Simulation summary

DFT (r2SCAN) run on Co5 Pt6 Si1 in P4/mmm finished: ΔEf = -0.22 eV/atom
DFT (r2SCAN) run on Ir1 P1 Rh1 in P42/mmc finished: ΔEf = -0.66 eV/atom
DFT (r2SCAN) run on Y2HfO5 in Pnma finished: ΔEf = -3.84 eV/atom
DFT (r2SCAN) run on Li1 Nb1 O2 in R3m finished: ΔEf = -2.58 eV/atom
r²SCAN+rVV10 run on Ta2O3(OH)4·5H2O in C2 finished: ΔEf = -1.55 eV/atom
DFT (r2SCAN) run on Pd3PtSb4 in P2/m finished: ΔEf = -0.43 eV/atom
DFT (r2SCAN) run on O12 Tc1 Ti5 in P-421m finished: ΔEf = -3.04 eV/atom
DFT (r2SCAN) run on Al3 Cu4 Te7 in C2 finished: ΔEf = -0.37 eV/atom
r²SCAN+U run on CePt2O4 in I41/a finished: ΔEf = -1.90 eV/atom
r²SCAN+rVV10 run on Ba1 Cd1 K1 P1 Te1 in Cmc21 finished: ΔEf = -1.01 eV/atom
DFT (r2SCAN) run on B1 H4 In1 in P42/nmc finished: ΔEf = 0.01 eV/atom
DFT (PBEsol) run on B7 Si1 Ti4 in Pmmm finished: ΔEf = -1.04 eV/atom
r²SCAN+rVV10 run on Al1 Fe2 Ga5 in C2/m finished: ΔEf = -0.13 eV/atom
HSE06+D3 run on Ni4RhGaAl4 in R3m finished: ΔEf = -0.83 eV/atom
DFT (r2SCAN) run on Al3 Be2 Cu5 Y2 in P2/m finished: ΔEf = -0.37 eV/atom
DFT (r2SCAN) run on La2 Rh1 in Pnnm finished: ΔEf = -0.58 eV/atom
DFT (r2SCAN) run on MgHf12N6S12 in P-31m finished: ΔEf = -1.79 eV/atom
r²SCAN+rVV10 run on PdRhTe3 in P63mc finished: ΔEf = -0.37 eV/atom
r²SCAN+U run on Mo1 O5 Sc1 in C2/c finished: ΔEf = -2.35 eV/atom
DFT (r2SCAN) run on Al3 C5 Na1 Sb2 Zr4 in P-6m2 finished: ΔEf = -0.65 eV/atom
r²SCAN+rVV10 run on Ag3 Bi1 Cs6 Ta2 Te12 in C2/c finished: ΔEf = -0.71 eV/atom
DFT (r2SCAN) run on Bi3 Gd13 O24 in Pm finished: ΔEf = -3.22 eV/atom
HSEsol run on Cd3 In1 Mg8 Te12 in P1 finished: ΔEf = -0.80 eV/atom
DFT (r2SCAN) run on As1 Ge2 Te1 Th2 in P4/nmm finished: ΔEf = -1.02 eV/atom